Computed values

formula	symmetry	system	theory	remark	result
the aqueous equilibrium [Au(H2O)2]⁺ + C2H4NO2⁻ ⇌ [Au(C2H4NO2)(H2O)] + H2O	-	ligand, in any protonation state: glycinate	ωB97M-V/SMD//B3LYP-D4 with 12 explicit outer waters	this method missed its lab check; the method's mean absolute error on like measurements is 1.8 log units	log10 of the stability constant at 25 °C 9.9; standard reaction Gibbs energy at 25 °C -56.4 kJ mol⁻¹
amorphous In-Ga-Zn oxide (In:Ga:Zn = 2:1:3)	-	O atom (bonded to 1 In, 1 Ga and 2 Zn at 1.86 to 2.32 Å), defect-free, quenched sample 2	LAK on r²SCAN geometries	such values missed their lab check; a learned potential made the glass; the sign means little, as η is near 1	¹⁷O quadrupolar coupling constant C_Q -2.16 MHz
α-quartz SiO₂	-	substitutional P on the O site, net magnetization 1 μB (q = +2), 2 μB (q = +1), metastable geometry for q = +2	HISS	it has rearranged away from the named sites; the spin is unsure; such values missed their lab check	E_rel (q = +2, from the q = +1 geometry) 2.64 eV; E_rel (q = +1, from the q = +2 geometry) 3.09 eV
reaction Al(CH2CHCH2)(N(CH3)2)2* → Al(N(CH3)2)2* + CH2CHCH2* on Al/Co-terminated CoAl(110)	-	-	RPBE//rev-vdW-DF2	this method puts whole depositions too far uphill; the program warned about an electronic state	reaction energy with each species adsorbed separately -0.36 eV
splitting of surface-bound Ta(NH)Br₃ into surface-bound TaBr₃ and NH on the nitrogen-terminated (101̄1) face of the epsilon phase of TaN	-	-	rev-vdW-DF2	this method missed its lab check; the saddle has no imaginary mode on a rigid slab; the barrier may be too low, as DFT didn't follow the whole path	activation energy from the adsorbed reactant 0.60 eV
HfSiO₄	I4₁/amd, #141	pair made of an interstitial H atom and the O vacancy, charge -2, spin 1/2, about C1 symmetry, nucleus: O with 1 Si at 1.72 Å and 2 Hf at 2.09 to 2.21 Å, 3.79 Å from the atom with the most spin	HSE06 hybrid DFT	-	¹⁷O A_iso -23.1 MHz; ¹⁷O axial hyperfine parameter b with A∥ = a + 2b -2.48 MHz; Voronoi spin population of the atom 0.019 electrons; site-projected net spin of s character (PAW sphere) 0.003 electrons; p-projected spin magnetization within the atom's PAW sphere 0.011 electrons
otherwise H-passivated Ge(001)-2×1 surface	-	reaction Cl* + H* → HCl(g) (recombinative desorption) at the two atoms of one dimer (Ge-Cl and Ge-H), 2.56 nm² supercell	HSE06-D3(BJ)//r²SCAN+rVV10	not checked against measurements	reaction energy with products at infinite separation 2.08 eV
NH₃ on the OH/H-terminated Si₀.₅Ge₀.₅(100) surface (OH on each dimer's Si, H on its Ge, on alternate sides of the row)	-	molecular adsorption, coverage 0.82 nm⁻²	r²SCAN+rVV10	one random arrangement of the alloy	adsorption-induced deformation energy of the surface 0.10 eV; deformation energy of the adsorbate 0.00 eV; interaction energy of the strained adsorbate and surface in the distortion/interaction analysis -0.80 eV; E_ads,nl (nonlocal dispersion part of the adsorption energy) -0.10 eV; ZPE change on adsorption 0.09 eV; highest harmonic ν̃ of the adsorbate 3581 cm^-1
InP (F-43m) with Mg on 3.12% of the In sites (6.1×10²⁰ cm⁻³)	-	periodic array of neutral dopants, at the undoped r2SCAN+rVV10 lattice, no spin-orbit coupling	LAK on r²SCAN geometries	not checked against measurements	VBM energy of the doped crystal relative to the pristine VBM, after alignment at the host cores 0.036 eV; spectral weight retained by the valence band edge 99 %; fraction of the valence band edge state on magnesium 0.3 %; doping-induced conduction band edge shift (aligned at the host cores) 0.078 eV; fraction of spectral weight preserved at the conduction band edge 98 %; Mg contribution to the conduction band minimum 0.2 %
Rh	Fm3̄m, #225	Sc_Rh at the 60° 1/2⟨110⟩ dislocation, dislocation with b = 1/2⟨110⟩ lying along ⟨110⟩ in the (111) slip plane, defect–image distance 8.0 Å along the line	r²SCAN on PBEsol geometries	this method missed its lab check in other metals	E_b to the dislocation, positive if attractive 0.65 eV
the aqueous cleavage of the Ge-O bond of Ge(OH)F2-OGe(OH)3 (a cluster model of GeO2) by water	-	3 further explicit waters, in pure water, an alternative to the lowest path found, associative path	ωB97M-V/SMD//B3LYP-D4	this method missed its lab check	Gibbs energy of activation at 25 °C taken as the largest increase from the reactants or any preceding minimum 32.1 kJ mol⁻¹
clean GaAs(110)	-	Si atom (in C3H9Si; bonded to 3 C, and to As of the surface) of the adsorbed product of the step SiMe3(NMe2) → SiMe3* + NMe2*, at a coverage of 0.74/nm²	HSE06 ΔSCF on r²SCAN+rVV10 geometries	not checked against measurements; the product may have lower forms	Si 2p3/2 binding energy minus that of Si coordinated by one N and 3 C in gas-phase N-(trimethylsilyl)dimethylamine -0.70 eV
the gas-phase reaction HfCp2Cl2 + Si(OH)2(OSiH3)2 → Hf(OSi(OH)(OSiH3)2)Cp2Cl + HCl	-	second reactant: a molecular model of a geminal silanol; surface modeled: silica	transition-state theory with Eckart tunneling on PW6B95-D3(BJ)//ωB97X-D3(BJ)	not checked against measurements; overstated, as the saddle lies below the reactants	decadic logarithm of the reaction rate constant in cm³ per molecule per second at 100 °C in the high-pressure limit -16.4; decadic logarithm of the reaction rate constant in cm³ per molecule per second at 200 °C in the high-pressure limit -16.7; decadic logarithm of the reaction rate constant in cm³ per molecule per second at 300 °C in the high-pressure limit -17.0; decadic logarithm of the reaction rate constant in cm³ per molecule per second at 400 °C in the high-pressure limit -17.1
the transition state for diffusion of C into the Co/Si-terminated CoSi2(110) surface	-	1.2 C atoms/nm², between its most stable site on the surface and that up to 2.15 Å deep	rev-vdW-DF2	-	Δz of C from the topmost clean-surface atoms (positive outward) -0.14 angstrom; minimum C–Si interatomic distance 1.84 angstrom; minimum C–Co interatomic distance 1.87 angstrom; QTAIM charge of C -1.51 e
β-Si₃N₄(0001) surface terminated with 6.0 Si-H and 6.0 NH groups per nm²	-	reaction Si-H* + HfCl4 → Si-Cl* + HfHCl3, at a gas pressure of 10 Pa, in a 1.50 nm² simulation cell	transition-state theory on rev-vdW-DF2//r²SCAN+rVV10	not checked against measurements	Arrhenius desorption energy E_des of the gaseous product, T = 250 °C 0.49 eV; log10 of the desorption rate constant of the gaseous product in s⁻¹ at 250 °C 12.7
tricarbonyl(1,3-cyclohexadiene)ruthenium adsorbed on bare β-Mo2N(001)	-	molecular adsorption, coverage 0.69 nm⁻²	rev-vdW-DF2	the surface is metastable, as it has a lower form; at best metastable, as a reacted form is lower in r2SCAN+rVV10	shortest C(adsorbate)-Mo(surface) bond length 2.17 angstrom